Formula; Symmetry; Theory; Remark; Formation energy [eV/atom]; experiment
Hf2CS; R-3m; PET-MAD-S 1.6 (machine-learned potential); -; -1.48; -
Ca3Ag2; P-3m1; r2SCAN+SOC; -; -0.19; -
Cu2ZnIn2Se3S2; Cm; r²SCAN; -; -0.65; -
Cu7Te; Fm-3m; PET-MAD-S 1.6 (machine-learned potential); -; 0.18; -
Al6Sn5; R-3c; MACE-MPA-0 (machine-learned potential); -; 0.17; -
NiCu2Al; I4/mmm; LDA; -; -0.30; -
Ru3Sb2; P-3m1; HSE; -; -0.01; -
CsNO2 (cesium nitrite); Amm2; GGA-PBEsol; -; -1.02; CsNO2 (Pm-3m): formation enthalpy -85 kcal/mol, or -0.921 eV/atom (298 K)
ordered VPtS3Te0.5Se0.5; Cm; MS1; doubtful: it includes the strain energy of another functional's geometry; -0.57; -
LaAuAl3; I4mm; SOGGA; -; -0.64; -
Ti2Ag4Ni2B; I4/mmm; SevenNet-l3i5 (machine-learned potential); -; 0.19; -
ordered Cd0.5Zn0.5S0.25Te0.75; Amm2; HSE; -; -0.62; -
AgIO3; R3m; r2SCAN+D4; -; -0.29; AgIO3 (Pca21): formation enthalpy -171.1 kJ/mol (298 K)
CuAg3Si2Se6; P1; r²SCAN; -; -0.32; -
TiPd2Zn; I4/mmm; HSE; doubtful: it includes the strain energy of another functional's geometry; -0.74; -
YWN3; P2_1/m; PET-MAD-S 1.6 (machine-learned potential); -; -1.22; -
TaW2MoSi8; Pmmm; HSE; -; -0.43; -
Ni2Ag3; R-3m; LDA; doubtful: it includes the strain energy of another functional's geometry; 0.28; -
LaPdZnGe2; I-4m2; SCAN+rVV10; doubtful: it includes the strain energy of another functional's geometry; -0.83; -
K2CdThTe4; P2/m; r2SCAN+D4; -; -1.18; -
Ca2ZnGa3Al4; P-4m2; r2SCAN+SOC; -; -0.37; -
WRu2In; P4/mmm; HSE; -; -0.05; -
K2TiTeO6; Fm-3m; SevenNet-0 (machine-learned potential); -; -1.91; -
Sr2Co3O5; Immm; r²SCAN; doubtful: the cell isn't fully relaxed; -1.82; -